Computed values

r2SCAN+rVV10 run on wurtzite GaN doped with 16.7% La on the cation sites, (0001)-oriented film at -3% biaxial strain, single Ga₄₀La₈N₄₈ special quasirandom structure (remark: this method missed its lab check) finished: high-frequency dielectric constant perpendicular to the c axis = 6.07, electronic dielectric constant along [0001] = 6.41
transition-state theory on RPBE//r2SCAN+rVV10 run on Ge(100)-(2×1):Br with one Br per dimer atom, etch step (*Ge)2(*GeBr)GeBr + HBr(g) → (*Ge)(*GeBr)GeBr2 + *GeH (HBr breaking the Ge-Ge back bond), simulation box with 1.28 nm² in-plane area (remark: r2SCAN+rVV10 missed its lab check on barriers; a higher saddle may lie on the way; a lower path may exist) finished: base-10 logarithm of the reaction rate in s⁻¹ per unoccupied site, starting from the gaseous reactant at 1 Torr and 25 °C = -37.0, base-10 logarithm of the reaction rate in s⁻¹ per unoccupied site, starting from the gaseous reactant at 1 Torr and 250 °C = -20.0, base-10 logarithm of the reaction rate in s⁻¹ per unoccupied site, starting from the gaseous reactant at 1 Torr and 600 °C = -10.8
HSE06 on r2SCAN geometries run on amorphous In-Ga-Zn-O (In:Ga:Zn = 2:3:1), O atom (bonded to 2 Ga and 1 Zn; 3.29 Å from the defect) at an O vacancy (charge 0; the missing O was bonded to 1 In and 2 Ga; nearest metals Ga at 1.4 Å, Ga at 1.7 Å, In at 2.3 Å, Ga at 3.5 Å and Zn at 3.6 Å) (remark: such values missed their lab check; a learned potential made the glass; the sign means little, as η is near 1) finished: ¹⁷O quadrupole coupling constant (C_Q) = -5.09 MHz
HSE run on silicon vacancy near the interface between SiO₂ and Si(001) in model 3, Si side of interface 2, 3.3 Å in, site bound to 4 Si (remark: one site in one model; the defect moves or rebonds away from this site) finished: net spin magnetic moment in charge state +1 = 1 μB, closest Si–Si distance across the vacancy at charge +1 = 2.35 Å, largest Hirshfeld atomic magnetic moment, on Si, in charge state +1 = 0.50 μB
r2SCAN+rVV10//rev-vdW-DF2 run on CH₃N(CH₂)CH₃* on the Ni-terminated δ-Ni₂Si(100) surface (axes b < a < c) (remark: the same calculation in rev-vdW-DF2 missed its lab check) finished: E_f [CH₄(g)/NH₃(g)/H₂(g) reference] = 2.10 eV
HSE run on substitutional O₂ on the S site in freestanding single-layer 1T-SnS₂ (remark: not checked against measurements) finished: neutral-defect formation energy versus O₂(g) and α-S = -2.02 eV
PBE0-D3(BJ)//ωB97X-D3(BJ) run on polar dissociation of gaseous GeCl₃(OCH₂CF₃) under electron impact (negative ion: GeCl₃⁻, positive ion: rearranged OCH₂CF₃⁺) (remark: not checked against measurements) finished: 0 K thermochemical threshold energy = 7.63 eV
rev-vdW-DF2 run on CH₂C(C)C(C)CH₂/Ru(101̄5) adsorption system finished: d_min(C–Ru), adsorbate C to surface Ru = 2.00 Å, max. C-C bond length (adsorbate) = 1.49 Å
GGA-PBEsol run on amorphous SiO₂ with 4.1 OH/nm², band of the rock of CH3 bonded to C (the 2nd highest in wavenumber of 3 such; 3 modes per cell) at the reacting site before the step O-H* + O-Hf(NEtMe)3* → (O)2Hf(NEtMe)2* + HNEtMe (earlier: Hf(NEtMe)4 binds at O-H and loses NEtMe as HNEtMe), computational cell 1.5 nm² in area (remark: such values missed their lab check in r2SCAN+rVV10; one small patch, and a learned potential made the glass) finished: intensity-weighted average harmonic wavenumber = 871 1/cm
rev-vdW-DF2//r2SCAN+rVV10 run on clean silicon (001) surface with a 2×1 reconstruction, reaction Si2H6(g) → Si2H5* + H* (dissociative adsorption; Si2H5 goes to the Ge atom and H to the Si atom) at the two atoms of one dimer (bare Si and bare Ge), slab model with a 2.36 nm² lateral cell (remark: not checked against measurements) finished: E_ads of the unreacted molecule (negative = bound) = -0.65 eV, reaction energy relative to the separated reactants = -1.93 eV
binary-encounter-Bethe (BEB) theory on Hartree-Fock orbitals with an ωB97M-V threshold run on gaseous GeHF, name: fluorogermylene (remark: not checked against measurements) finished: Maxwellian EII rate coefficient at kT_e = 2 eV = 1.7e-16 m³/s, Maxwellian EII rate coefficient at kT_e = 3 eV = 1.2e-15 m³/s, Maxwellian EII rate coefficient at kT_e = 5 eV = 7.1e-15 m³/s, Maxwellian EII rate coefficient at kT_e = 10 eV = 3.4e-14 m³/s
LAK + Boltzmann transport with a constant relaxation time run on LiCaSn in P-6m2, r2SCAN structure (remark: the same calculation in r2SCAN missed its lab check on Hall coefficients for a constant mean free path) finished: initial slope dρ_H/dB of the ordinary Hall resistivity for B ∥ a at 295 K (negative if electron-like) = 19.6 ×10⁻¹⁰ m³/C, normal Hall coefficient at 295 K in a weak magnetic field parallel to c (negative for n-type conduction) = 15.7 ×10⁻¹⁰ m³/C, orientationally averaged weak-field ordinary Hall coefficient at 295 K = 18.3 ×10⁻¹⁰ m³/C
PBE0-D3(BJ)//ωB97X-D3(BJ) run on gas-phase dissociative electron attachment e⁻ + Mn(MeCp) → Mn + MeCp⁻ (remark: not checked against measurements) finished: 0 K thermochemical threshold energy = 0.93 eV
PBE0-D3(BJ) run on gas-phase reaction BiH2(NiPr2) → BiH + HNiPr2 finished: absolute wavenumber of the transition state's imaginary normal mode = 1379 1/cm, Bi-H distance of the breaking bond at the TS = 1.858 Å, Bi-N distance of the breaking bond at the TS = 2.299 Å, length of the incipient N-H bond at the first-order saddle point = 1.569 Å
LAK run on oxygen vacancy in a TiN(001)/m-ZrO₂(010)/TiN(001) electrode stack, 2.0 Å from the outermost atomic plane of the electrode at interface 2, coordinated by 1 Ti and 2 Zr, 9.2×10¹³ cm⁻² (remark: one site in one model) finished: number of electrons the electrode gains from the defect, from Bader analysis = 0.53
r2SCAN+rVV10 run on single In atom on free-standing monolayer 1H-WSe₂ with a V_WSe6 vacancy complex (one W and its six Se neighbours missing), landing site, 74 atoms in the sheet supercell finished: HOMO energy referenced to vacuum at the atom-bearing face = -5.27 eV, lowest unoccupied eigenvalue aligned to the electrostatic vacuum potential on the atom's side = -5.09 eV
transition-state theory on ωB97M-V//r2SCAN+rVV10 run on amorphous HfO₂ with 6.7 OH/nm², ethanethiol adsorbed, 1.19 nm² of surface per supercell (remark: not checked against measurements; one patch of a glass that a learned potential made) finished: Arrhenius activation energy for molecular desorption (250 °C) = 0.89 eV, log10[k_des,mol (s⁻¹)] at 150 °C = 6.2, log10[k_des,mol (s⁻¹)] at 250 °C = 8.3, log10[k_des,mol (s⁻¹)] at 350 °C = 9.7, log10[k_des,mol (s⁻¹)] at 450 °C = 10.6
r²SCAN run on amorphous In-Ga-Zn oxide (In:Ga:Zn = 5:1:3), O atom (bonded to 2 In and 2 Zn; 3.97 Å from the defect) at interstitial H (charge +1; as a hydroxyl; nearest metals Ga at 2.4 Å, Zn at 2.5 Å, Zn at 2.6 Å, Zn at 3.1 Å and Ga at 3.2 Å) (remark: not checked against measurements; a learned potential made the glass; includes a lasting rearrangement of the glass; without the cell's charged background, about 0.2 eV higher per unit of positive charge; with the core hole its sign may differ) finished: initial-state chemical shift of the O 1s binding energy from its mean in the defect-free film = 0.05 eV, initial-state oxygen 1s core-electron binding energy minus that of the same atom without the defect = 0.05 eV
scalar-relativistic PBE0 run on an isolated pair of neutral Co and In atoms, lowest electronic state found, head-on collision, by centre-of-mass energy (remark: not checked against measurements) finished: r_min(E = 1 eV) = 1.958 Å, r_min(E = 3 eV) = 1.832 Å, r_min(E = 10 eV) = 1.610 Å, r_min(E = 30 eV) = 1.369 Å, r_min(E = 100 eV) = 1.095 Å, r_min(E = 300 eV) = 0.846 Å
scalar-relativistic CCSD(T) run on pair of neutral K and V atoms in vacuum, pair energy minus the sum of the isolated-atom energies, lowest state found (remark: not checked against measurements) finished: V(r = 0.6 Å) = 531.3 eV, V(r = 0.7 Å) = 316.3 eV, V(r = 0.8 Å) = 188.3 eV, V(r = 0.9 Å) = 119.2 eV, V(r = 1 Å) = 80.24 eV, V(r = 1.1 Å) = 53.64 eV
PW6B95-D3(BJ)//ωB97X-D3(BJ) run on gas-phase abstraction reaction of MoBr₄ with CH₃ to give MoBr₃ and CH₃Br (remark: the same calculation in ωB97M-V missed its lab check on transition metals' reaction enthalpies) finished: ΔH_rxn at 298 K = -9.9 kJ/mol
GGA-PBEsol run on wurtzite AlN doped with 8.33% Sc on the cation sites, (0001)-oriented film at 0% biaxial strain, single Al₄₄Sc₄N₄₈ special quasirandom structure, monodomain (remark: not checked against measurements) finished: e33 piezoelectric coefficient = 1.83 C/m2, e31 piezoelectric coefficient = -0.68 C/m2, e15 piezoelectric coefficient = -0.32 C/m2, effective e31 of a clamped film = -1.38 C/m2
RPBE on r2SCAN geometries run on Re in P63/mmc, slip by 1/3[-12-10] on (10-10), under 2% tensile biaxial strain in the plane (remark: not checked against measurements) finished: γus (normal relaxation only) = 1089 mJ/m²
ωB97M-V//ωB97X-D3(BJ) run on the gas-phase ion-pair formation e⁻ + GaCl(OiPr) → Ga(OiPr)⁺ + Cl⁻ + e⁻ (remark: not checked against measurements) finished: 0 K thermochemical threshold energy = 7.36 eV
rev-vdW-DF2 run on N2O adsorbed on Rh(111) (remark: this method missed its lab check on binding energies) finished: Gibbs free energy change on adsorption (harmonic) at 200 °C and 10 Pa = 0.57 eV, Gibbs free energy change on adsorption (harmonic) at 300 °C and 10 Pa = 0.81 eV, Gibbs free energy change on adsorption (harmonic) at 400 °C and 10 Pa = 1.05 eV
CCSD(T)//ωB97X-D3(BJ) run on gaseous ScEtCl2, name: dichloro(ethyl)scandium (remark: not checked against measurements) finished: vertical ionization potential = 9.36 eV, ionization energy (adiabatic) = 8.50 eV, electron affinity (vertical) = 0.65 eV, adiabatic EA (anion rearranges during geometry optimization) = 1.08 eV, anion vertical detachment energy (after anion rearrangement) = 1.51 eV
RPBE//r2SCAN+rVV10 run on Pt (111), bare, reaction RuCpEt(CO)2 → C9H9O2Ru* + H* (by C-H scission; RuCpEt(CO)2 = dicarbonyl(cyclopentadienyl)(ethyl)ruthenium), 1.07 nm² of surface per supercell (remark: r2SCAN+rVV10 missed its lab check on barriers; its electronic state is in doubt) finished: ETS − EIS, with the adsorbed state as initial state (IS) = 0.83 eV, transition-state energy relative to the separated reactants = 1.01 eV
optB88-vdW//rev-vdW-DF2 run on cyclic adsorbate cyclo[C(O)CCCHCHCHCHCH] on a Cu(111) slab (remark: the same calculation in rev-vdW-DF2 missed its lab check) finished: E_f [H₂O(g)/CH₄(g)/H₂(g) reference] = 11.55 eV
transition-state theory on HSE06-D3(BJ)//r2SCAN+rVV10 run on amorphous Al₂O₃ with 7.2 OH/nm², Hf(NO3)4 adsorbed, 1.11 nm² of surface per supercell (remark: not checked against measurements; includes a surface proton's move; one patch of a glass that a learned potential made; the slab has a lower form) finished: Arrhenius activation energy for molecular desorption (250 °C) = 2.14 eV, log10[k_des,mol (s⁻¹)] at 150 °C = -5.6, log10[k_des,mol (s⁻¹)] at 250 °C = -0.7, log10[k_des,mol (s⁻¹)] at 350 °C = 2.6, log10[k_des,mol (s⁻¹)] at 450 °C = 4.9
HSE06 ΔSCF on r2SCAN geometries run on InP, zirconium substitutional on indium, charge +1, atom: P with 1 Zr at 2.53 Å and 3 In at 2.60 Å, 2.5 Å from the defect (remark: such values missed their lab check, which had only other elements; one k-point can split like atoms by about 0.3 eV) finished: P 2p core-level shift (CLS) referenced to the ideal bulk crystal = 0.21 eV
r2SCAN on r2SCAN+rVV10 geometries run on Si(100)-(2×1) slab with one OH at the same end of every dimer in a row and one H at the opposite end, surface Si atom (bonded to O and 2 Si, and to O of the adsorbate; 1.5 Å below the adsorbate-free surface's top heavy atom) beside reacted CF3COOH (inserted into a surface Si-Si bond), at a coverage of 0.85/nm² (remark: other products may be lower) finished: Bader atomic charge q(Si) in the electronic ground state = 1.50 e, Si Bader charge (core-hole state, incl. hole charge) = 0.84 e
r2SCAN+rVV10 run on an As dangling bond (backed by one As, one Ga and one In) near the interface of Al2O3 on As-terminated In0.5Ga0.5As(001), 1.3 Å into the In0.5Ga0.5As from interface 1, the upper As-terminated (001) face of In0.5Ga0.5As against Al2O3, total charge 0, reaction: As-H + H′2 → As-H′ + HH′ (remark: one path at one site in one model; not checked against measurements) finished: forward reaction barrier = 2.14 eV, backward barrier = 1.68 eV, reaction energy = 0.46 eV